With HSE06, we obtain for N incorporated on the O sublattice paired with In incorporated on the Sn sublattice in cassiterite (SnO2) (charge +3, spin 1/2, about C1 symmetry, nucleus: Sn with 6 O at 2.02 to 2.35 Å, 3.38 Å from the atom with the most spin) (remark: the isotropic part lacks core polarization) a principal ¹¹⁹Sn hyperfine value (smallest in size) of -33.4 MHz, a principal ¹¹⁹Sn hyperfine value (middle in size) of -33.8 MHz and a principal ¹¹⁹Sn hyperfine value (largest in size) of -41.4 MHz.